DFT results

We ran scalar-relativistic r2SCAN on an isolated pair of neutral F and Os atoms (lowest electronic state found) and found that its highest occupied orbital energy (1.1 Å apart) is -3.21 eV, its highest occupied orbital energy (1.2 Å apart) is -3.83 eV, its highest occupied orbital energy (1.3 Å apart) is -4.58 eV, its highest occupied orbital energy (1.4 Å apart) is -5.24 eV, its highest occupied orbital energy (1.5 Å apart) is -5.31 eV and its highest occupied orbital energy (1.6 Å apart) is -5.38 eV.
We ran HSE06 on r2SCAN geometries on an O atom (bonded to 1 In and 3 Zn; 3.99 Å from the defect) at interstitial H (charge +1; as a hydroxyl; nearest metals Zn at 2.3 Å, Ga at 2.4 Å, Zn at 2.4 Å, In at 2.6 Å and Zn at 2.7 Å) in amorphous InGaZnO4 cooled from the melt at 3 K/ps (remark: such values missed their lab check; a learned potential made the glass; the sign means little, as η is near 1) and found that its quadrupole coupling C_Q of ¹⁷O is 2.57 MHz.
When the 180° polarization domain wall on the (100) plane of orthorhombic ZrO2 (space group No. 29, Pca2_1) (with the tetragonal pattern reversed and the polar layers in register, strained across the polar axis by 0% along a and +3% along b) is calculated with r2SCAN+rVV10 (remark: not checked against measurements), the wall energy is 286.3 mJ/m², the barrier for the whole wall to move one step (with oxygen crossing the cation plane) is 13.5 mJ/m², the field that removes the barrier for the whole wall to move at 0 K (with oxygen crossing the cation plane) is 1.7 MV/cm, the change in polarization across the wall (with oxygen crossing the cation plane) is 135.8 μC/cm² and the expansion across the wall is -8 pm.
We ran r2SCAN on an O atom (bonded to 1 In, 1 Ga and 1 Zn; 2.60 Å from the defect) at interstitial H (charge +1; as a hydroxyl; nearest metals Ga at 2.4 Å, In at 2.7 Å, In at 2.8 Å, Ga at 2.9 Å and Zn at 3.0 Å) in a-InGaZnO (In:Ga:Zn = 2:1:1) (remark: not checked against measurements; a learned potential made the glass; without the cell's charged background, about 0.2 eV higher per unit of positive charge; with the core hole its sign may differ) and found that its initial-state O 1s binding-energy shift (relative to its element's mean in the defect-free film) is 0.15 eV and its initial-state O 1s binding-energy shift (relative to the same atom without the defect) is -0.05 eV.
We ran HSE06-D3//r2SCAN+rVV10 on AlCl3 adsorption on AlN(0001) with F coverage of three quarters relative to the top Al atoms (not dissociated, surface concentration 1.00E14 cm-2) (remark: not checked against measurements; partly dissociated, with a bond stretched by over 18%; the slab has an unscreened polarization field; counts from the monomer, though the vapour can be largely dimers; at best metastable, as a reacted form is lower in r2SCAN+rVV10; a bond of the surface opens) and found that its adsorption energy (negative if bound) is -3.94 eV.
We ran r2SCAN+rVV10 on the reaction Ru(cymene)(chd) → C16H21Ru* + H* (by C-H scission; Ru(cymene)(chd) = (1,3-cyclohexadiene)(p-cymene)ruthenium) at a full inhibitor layer of aniline (bound by aniline → C6H6N* + ½ H2; 1.9 per nm²), less one molecule per cell, on bare ruthenium(0001) (in-plane cell area 1.57 nm²) (remark: not checked against measurements) and found that its reaction energy (from the separated reactants to the adsorbed products) is -2.61 eV.
We ran LC-ωPBE-D3(BJ)/SMD//B3LYP-D4 on the combined attack of HF and H3O⁺ on an Y(OH)2(H2O)-OY(OH)2(H2O) cluster representing Y2O3 with Y–O bond rupture in aqueous medium (3 extra explicit H2O, [preassociated etchant] = 1 M, via initial coordination of the entering group to the metal) (remark: this method missed its lab check; the change with temperature is unreliable; rough, as its top isn't a saddle; the metal has fewer neighbors than in many solids, so may react far more easily than its film; the metal may hold too few waters; ωB97M-V's barriers on metals are below measured ones; forms with a further bridge, which can be much lower, were left out) and found that its log10 of the Eyring rate per bond in s⁻¹ (80 °C, 1 mol/L of preassociated etchant) is 7.5.
We ran r2SCAN on Ni-Al divacancy in Ni5Al3 (Cmmm) (with the a axis shorter than b) (remark: this method missed its lab check on diffusion in compounds) and found that its effective formation energy (stoichiometric crystal at 300 °C) is 2.61 eV.
When the reaction Mo(MeCp)(CO)2(NO) → O* + C8H7MoNO2* (Mo(MeCp)(CO)2(NO) = dicarbonyl(methylcyclopentadienyl)(nitrosyl)molybdenum) at a full inhibitor layer of acetylacetone (enol) (bound by Hacac → C5H7O2* + ½ H2; 3.4 per nm²), less one molecule per cell, on bare TiN(100) (1.78 nm² cell, gas at 10 Pa) is calculated with transition-state theory on optB88-vdW//r2SCAN+rVV10 (remark: not checked against measurements; from a constrained structure, not a true saddle; the rate leaves out the wait in a deeper state, so may be far too fast; the top may be a constrained point on the way into the layer; with estimated vibrations), the Arrhenius activation energy of the reaction from the adsorbed state (250 °C) is 0.67 eV, the log10 of the rate constant of the reaction from the adsorbed state in s⁻¹ (250 °C) is 4.7, the log10 of the reverse rate constant in s⁻¹ (250 °C) is -13.0 and the log10 of the reaction probability per collision (250 °C) is -7.5.
We ran HSE06 (partly with r2SCAN force constants) + T-matrix and Boltzmann transport on a Ni_i center in zinc-blende boron nitride (neutral defects at 1e20 cm⁻³) (remark: the same calculation in r2SCAN missed its lab check) and found that its lattice thermal conductivity at 300 K (free paths limited by boundaries to 20 nm) is 51.3 W/(m K), its lattice thermal conductivity at 300 K (free paths limited by boundaries to 100 nm) is 109 W/(m K) and its lattice thermal conductivity at 300 K (free paths limited by boundaries to 1000 nm) is 161 W/(m K).
We ran PBEsol ΔSCF on HSE06 geometries on an Al atom (bonded to 3 O at 1.74 to 1.80 Å and 1 N at 1.88 Å; 1.4 Å into the amorphous Al2O3 from the interface) in a stack of non-crystalline Al2O3 layer over a non-crystalline Si3N4 underlayer (remark: atoms' shifts narrowly missed their lab check; one small model of the interface; the frozen core made Al's shifts 12% off in test molecules) and found that its core-level Al 2p binding-energy shift (relative to the mean line inside the amorphous Al2O3) is 0.12 eV, its initial-state part of the Al 2p shift (relative to the mean line inside the amorphous Al2O3) is 0.32 eV and its final-state (screening) part of the Al 2p shift (relative to the mean line inside the amorphous Al2O3) is -0.20 eV.
We ran r2SCAN-D4//ωB97X-D3(BJ) on the gas-phase dissociation TaMeCl2 → TaMeCl + Cl (remark: not checked against measurements; a ground state's spin is unsure) and found that its bond dissociation energy at 0 K is 5.18 eV.
We ran r2SCAN on an O atom (bonded to 3 Ga; 3.85 Å from the defect) at an O vacancy (charge 0; the missing O was bonded to 4 Ga; nearest metals Ga at 1.4 Å, Ga at 2.0 Å, Ga at 2.1 Å, Ga at 2.2 Å and Ga at 3.4 Å) in Ga2O3 (amorphous) (remark: such values missed their lab check; a learned potential made the glass) and found that its quadrupole coupling C_Q of ¹⁷O is 5.70 MHz and its field-gradient asymmetry η is 0.34.
We ran r2SCAN-D4//ωB97X-D3(BJ) on the gas-phase dissociative electron attachment e⁻ + SbH2(vinyl) → SbH2 + C2H3⁻ (remark: not checked against measurements) and found that its thermochemical threshold energy at 0 K is 2.04 eV.
We ran r2SCAN ΔSCF on r2SCAN+rVV10 geometries on a Ga atom (bonded to 3 C, and to O of the surface) of intact adsorbed GaEt3 on bare monoclinic HfO2(-111) (coverage 0.76 per nm²) (remark: its lab check passed, but had no case like this; its calibration, in a metal, may not carry over) and found that its core-level Ga 2p3/2 binding energy (from the vacuum level of the adsorbate-free surface, calibrated to one measured line) is 1121.08 eV.
When NbOI2-structured monolayer NbOBr2 (at +4% strain along the halogen-bridged axis with the other axis held, uniform polarization reversal at fixed lattice, s is the path length over all atoms) is calculated with r2SCAN+rVV10 (remark: not checked against measurements), the polar displacement of the metals along the metal-oxygen chain axis at s = 0.04 Å is 0.10 Å, the polar displacement of the metals along the metal-oxygen chain axis at s = 0.08 Å is 0.08 Å, the polar displacement of the metals along the metal-oxygen chain axis at s = 0.12 Å is 0.05 Å, the polar displacement of the metals along the metal-oxygen chain axis at s = 0.17 Å is 0.02 Å and the polar displacement of the metals along the metal-oxygen chain axis at s = 0.22 Å is 0.00 Å.
We ran PBE0-D3(BJ)//ωB97X-D3(BJ) on the gas-phase dissociative ionization e⁻ + MoMe(CO)3 → MoMe(CO)2 + CO⁺ + 2 e⁻ (remark: not checked against measurements) and found that its thermochemical threshold energy at 0 K is 15.81 eV.
When Al(C2H5)(acac) adsorbed on Al/Ir-terminated IrAl(110) (acac: acetylacetonate) is calculated with rev-vdW-DF2, the net Bader charge on the adsorbate is -0.46 e, the work function change on adsorption (one adsorbate per 1.79 nm²) is -0.48 eV and the highest harmonic wavenumber of the adsorbate is 3030 cm-1.
We ran ωB97M-V//ωB97X-D3(BJ) on the gas-phase proton-transfer reaction BCl3 + H2O2 → BCl2OOH + HCl and found that its Eckart tunneling factor at the highest transition state (100 °C) is 2.6, its Eckart tunneling factor at the highest transition state (200 °C) is 1.8, its Eckart tunneling factor at the highest transition state (300 °C) is 1.5 and its Eckart tunneling factor at the highest transition state (400 °C) is 1.3.
When the reaction SiH2Cl2(g) → SiH2Cl* + Cl* (dissociative adsorption) at the two atoms of one dimer (bare Si and bare Si) on otherwise H-covered Si(001)-2×1 (2.36 nm² cell) is calculated with transition-state theory on rev-vdW-DF2//r2SCAN+rVV10 (remark: r2SCAN+rVV10 missed its lab check on barriers), the log10 of the rate of crossing the barrier in s⁻¹ (from the gas at 1 Torr, per free site, 400 °C) is 3.0, the log10 of the rate of crossing the barrier in s⁻¹ (from the gas at 1 Torr, per free site, 600 °C) is 2.7, the log10 of the rate of crossing the barrier in s⁻¹ (from the gas at 1 Torr, per free site, 800 °C) is 2.5, the log10 of the rate of crossing the barrier in s⁻¹ (from the gas at 1 Torr, per free site, 1000 °C) is 2.4, the log10 of the rate constant of crossing the barrier in s⁻¹ (from the adsorbed state, 400 °C) is 11.3 and the log10 of the rate constant of crossing the barrier in s⁻¹ (from the adsorbed state, 600 °C) is 11.4.
We ran detailed balance with unit sticking on rev-vdW-DF2 on Al(CH3)F2 adsorbed on Al-terminated Al3Ti(110) (remark: this method missed its lab check on binding energies) and found that its log10 of the desorption rate constant in s⁻¹ (200 °C) is -1.8, its log10 of the desorption rate constant in s⁻¹ (300 °C) is 1.4 and its log10 of the desorption rate constant in s⁻¹ (400 °C) is 3.7.
When the third transition state in the aqueous cleavage of the Si-O bond of Si(OSiH3)2(OH)-OSiH3 (a cluster model of SiO2) by HF with H3O⁺ (3 further explicit waters, etchant at 1 mol/L, its parts already together, associative path; at this point: Si-O breaks) is calculated with ωB97M-V/SMD//B3LYP-D4, the Si-O Wiberg bond order (bond to the leaving group) is 0.21, the intrinsic atomic orbital charge on the central Si is 1.96 e and the intrinsic atomic orbital charge on the leaving O is -0.85 e.
We ran harmonic transition-state theory on optB88-vdW//rev-vdW-DF2 on the reaction step from Al(CH3)3Cl* and Rh(PF3)2* to Rh(CH3)(PF3)2* and Al(CH3)2Cl* on the Rh(211) facet (remark: the same calculation in rev-vdW-DF2 missed its lab check on barriers; a pose with a barely broken bond is lower; only an estimate, as no saddle converged) and found that its log10 of the forward rate constant in s⁻¹ (200 °C, per site at unit coverages) is 0.7, its log10 of the forward rate constant in s⁻¹ (300 °C, per site at unit coverages) is 2.6 and its log10 of the forward rate constant in s⁻¹ (400 °C, per site at unit coverages) is 3.9.
We ran HSE06 on interstitial hydrogen (H_i) diffusion in zinc-blende silicon carbide (path: the lowest for long-range travel, charge +1) (remark: not checked against measurements) and found that its lowest principal value of the saddle's elastic dipole less the ground state's orientation average (positive if it expands the crystal) is -6.6 eV, its middle principal value of the saddle's elastic dipole less the ground state's orientation average (positive if it expands the crystal) is 1.6 eV and its highest principal value of the saddle's elastic dipole less the ground state's orientation average (positive if it expands the crystal) is 1.7 eV.